Computed values

[DFT (LDA)] SiGe7 (P-43m), -1.6% biaxial strain in the (111) plane: volume = 20.9 Å³ per atom
[PBE+D3(BJ)] HfTiPtSe6 (P3m1), +3% biaxial strain in the (0001) plane: energy relative to the unstrained cell = 16.74 meV/atom, mean in-plane stress, positive in tension = 4.040 GPa
[rVV10] VHf3S8 (P-3m1, No. 164): largest spin moment on one atom = 1.103 μB
[DFT-PBEsol] Pr2O3 (P-3m1, No. 164), uniaxially strained by +0.5% along [0001]: net moment = 0.80 μB per atom